compound; space group; theory; result
GeSe2Sr; Pmn2_1; r²SCAN+rVV10; "field gradient Vzz (Sr) 4.35 ×10²¹ V/m²; field gradient's asymmetry (Sr) 0.51; quadrupole coupling size (Sr) 32.1 MHz; highest NQR line (Sr) 5.23 MHz; field gradient Vzz (Ge) 3.49 ×10²¹ V/m²; field gradient's asymmetry (Ge) 0.56"
F2OPb2; P4_2/nmc; r2SCAN; "field gradient Vzz (F) 1.80 ×10²¹ V/m²; field gradient's asymmetry (F) 0.37"
In3Ni2Y; P6/mmm; r2SCAN; "field gradient Vzz (Y) 3.44 ×10²¹ V/m²; field gradient's asymmetry (Y) 0.00; field gradient Vzz (Ni) 1.16 ×10²¹ V/m²; field gradient's asymmetry (Ni) 0.00; quadrupole coupling size (Ni) 4.54 MHz; highest NQR line (Ni) 2.27 MHz"
Y6CuSe5; C2/m; r2SCAN; "field gradient Vzz (Cu) 0.71 ×10²¹ V/m²; field gradient's asymmetry (Cu) 0.72; quadrupole coupling size (Cu) 3.76 MHz; highest NQR line (Cu) 2.04 MHz"
Br6CaKMn; P-31c; r²SCAN+U+rVV10; "field gradient Vzz (Br) 25.7 ×10²¹ V/m²; field gradient's asymmetry (Br) 0.37; quadrupole coupling size (Br) 192 MHz; highest NQR line (Br) 97.9 MHz"
AgScSe3Sr; Pnma; r2SCAN; "field gradient Vzz (Sc) -1.39 ×10²¹ V/m²; field gradient's asymmetry (Sc) 0.56; quadrupole coupling size (Sc) 7.41 MHz; highest NQR line (Sc) 1.54 MHz"
BiLa3O; Pm-3m; r²SCAN+rVV10; "field gradient Vzz (La) -16.5 ×10²¹ V/m²; field gradient's asymmetry (La) 0.00; quadrupole coupling size (La) 82.3 MHz; highest NQR line (La) 17.6 MHz; field gradient Vzz (Bi) 0.00 ×10²¹ V/m²; field gradient Vzz (O) 0.00 ×10²¹ V/m²"
AgAl2Ga5; P1; r2SCAN; "field gradient Vzz (Ag) 2.03 ×10²¹ V/m²; field gradient's asymmetry (Ag) 0.38"
CLa2PdRu; P4/mmm; r2SCAN; "field gradient Vzz (La) -27.0 ×10²¹ V/m²; field gradient's asymmetry (La) 0.30; quadrupole coupling size (La) 134 MHz; highest NQR line (La) 28.5 MHz; field gradient Vzz (Ru) -33.0 ×10²¹ V/m²; field gradient's asymmetry (Ru) 0.00"
RbKNa2Li12Si4O16; I4/m; r2SCAN; "field gradient Vzz (Si) 1.07 ×10²¹ V/m²; field gradient's asymmetry (Si) 0.10"
GaPd2Pr; Pnma; r2SCAN; "field gradient Vzz (Pd) -7.15 ×10²¹ V/m²; field gradient's asymmetry (Pd) 0.82; quadrupole coupling size (Pd) 114 MHz; highest NQR line (Pd) 31.1 MHz; field gradient Vzz (Ga) 5.57 ×10²¹ V/m²; field gradient's asymmetry (Ga) 0.09"
P4RhSi4; P1; r2SCAN; "field gradient Vzz (Rh) 2.24 ×10²¹ V/m²; field gradient's asymmetry (Rh) 0.91"